Simulation summary

crystal, space group, method, mean La–neighbor distance (8 nearest neighbors) [Å], mean Lu–neighbor distance (8 nearest neighbors) [Å]
LaLuCu2O5, Cm, DFT (r2SCAN), 2.523, 2.415